Calculated properties

| Compound | Symmetry | Theory | Result |
|---|---|---|---|
| Pb2WReO6 | Fm-3m | DFT-PBE | N(E) within ~0.2 eV of EF 0.384 states/eV per atom; spin polarization near EF -16.84 %; maximum atom-resolved spin moment 0.873 Bohr magnetons |
| LiCaAuAl | F-43m | WC | N(E) within ~0.2 eV of EF 0.469 states/eV per atom; avg. Fermi velocity vF 5.234 10⁵ m/s |